Simulation summary

vdW-DF3-opt2 run on calcium gallium arsenide Ca3Ga2As4 (space group C2/c) finished: volume = 24.1 Å^3/atom
GW (G₀W₀@r²SCAN) run on fluorite-type SrCl2 (space group Fm-3m), -2.4% uniaxial strain along [110], other dimensions held finished: theoretical minimum direct band gap = 8.243 eV [expt.: unstrained SrCl2 (Fm-3m): band gap = 7.5 eV]
AM05 run on Sc-Ti-Ru-Fe compound ScTiRuFe (space group F-43m) finished: density of states within about 0.2 eV of the Fermi energy = 0.871 states/eV per atom, average vF = 3.692 10⁵ m/s, spin polarisation in the vicinity of the Fermi level = -19.21 %, largest local magnetic moment (spin contribution) = 0.207 μB
SOGGA run on ZrAgAl (space group P-6m2), +0.75% uniaxial strain along [0001] finished: density of states within about 0.2 eV of the Fermi energy = 0.691 states/eV per atom, average vF = 3.617 10⁵ m/s, energy relative to the unstrained structure = 0.033 meV per atom, uniaxial stress (tension positive) = 0.590 GPa